1. Ba<sub>2</sub>LaTaO<sub>6</sub> (R-3), neutral Vac<sub>Ba</sub>, simulation box of 40 atoms: GGA-PBEsol total spin moment per cell 2 μB, maximum spin magnetic moment on a single atom 0.181 μB
2. InF<sub>3</sub> (R-3c), Pb<sub>In</sub>, substitution level 1/8: rSCAN total spin moment per cell 1 μB, maximum spin magnetic moment on a single atom 0.313 μB
3. GaAl<sub>3</sub>O<sub>6</sub> (R-3), neutral Vac<sub>Al</sub> (site 2 of 2), simulation box of 40 atoms: GGA-PBE total spin moment per cell 3 μB, maximum spin magnetic moment on a single atom 0.419 μB
4. HfTiZr2O8 (I-42m), V substituting for Hf, 1 in 5: GGA-PBEsol total spin moment per cell 1 μB, maximum spin magnetic moment on a single atom 0.863 μB
5. ZnSnO3 (C2/m), N substituting for O (next to 2 Sn and 1 Zn), 16.7% N: PW91 total spin moment per cell 1 μB, maximum spin magnetic moment on a single atom 0.282 μB
6. KMnBi (P4/nmm), neutral Vac<sub>Mn</sub>, simulation box of 24 atoms: optB88-vdW (remark: doubtful: the moment doesn't fit the electron count, so bands are partly filled on this k-mesh) total spin moment per cell 3.792 μB, maximum spin magnetic moment on a single atom 4.048 μB
7. akimotoite (MgSiO<sub>3</sub>), Li<sub>Mg</sub>, substitution level 1/8: GGA-PBEsol total spin moment per cell 0.999 μB, maximum spin magnetic moment on a single atom 0.076 μB
8. InAl<sub>5</sub>N<sub>6</sub> (R3), neutral Vac<sub>N</sub> (site 4 of 4), simulation box of 24 atoms: GGA-PBEsol total spin moment per cell 0.914 μB, maximum spin magnetic moment on a single atom 0.056 μB
9. W<sub>2</sub>SSe<sub>3</sub> (P3m1), Cl<sub>Se</sub> (site 2 of 3), substitution level 1/12: PBE+D3(BJ) (remark: doubtful: the cell may not be fully relaxed) total spin moment per cell 0.216 μB, maximum spin magnetic moment on a single atom 0.050 μB
10. ilmenite-type ZnGeO<sub>3</sub>, In<sub>Ge</sub>, substitution level 1/8: GGA-PBE total spin moment per cell 1 μB, maximum spin magnetic moment on a single atom 0.081 μB
11. ScHF2 (P4/mmm), O substituting for F, 12.5% O: DFT-LDA (remark: doubtful) total spin moment per cell 0.200 μB, maximum spin magnetic moment on a single atom 0.071 μB
12. WMoSeTe3 (P3m1), P substituting for Se, 1 in 4: GGA-PBEsol (remark: doubtful: the moment doesn't fit the electron count, so bands are partly filled on this k-mesh) total spin moment per cell 0.536 μB, maximum spin magnetic moment on a single atom 0.057 μB